* NbTe2Br2 (space group P-1, #2), +4.5% biaxial strain in the (001) plane: r2SCAN+D3(BJ) d_max from Br to its first coordination shell 2.897 Å, ε_zz (z normal to the (001) plane) -3.092 %